{"compound": "nitrogen on the oxygen site with added hydrogen near the interface of a-HfO2 on a-InGa3Zn2O8", "system": "0.6 Å from interface 1 on the amorphous InGa3Zn2O8 side", "method": "TASK", "remark": "one site in one model; shallow levels aren't counted; the passivant doesn't stay bonded at the defect; includes a wider rearrangement of the stack; a more oxidized form may be more stable", "stable charge state at the VBM of amorphous InGa3Zn2O8 [e]": 6, "q at EF = E_CBM of amorphous InGa3Zn2O8 [e]": 0.00}
{"compound": "near-interface N_O in an a-Al2O3/a-InGa3Zn2O8 stack", "system": "distance to interface 1 = 2.5 Å, in a-InGa3Zn2O8, nearest neighbors 2 × Ga, 2 × Zn", "method": "r2SCAN", "remark": "one site in one model; shallow levels aren't counted; includes a wider rearrangement of the stack; a more oxidized form may be more stable", "stable charge state at the VBM of amorphous InGa3Zn2O8 [e]": 5, "q at EF = E_CBM of amorphous InGa3Zn2O8 [e]": -1}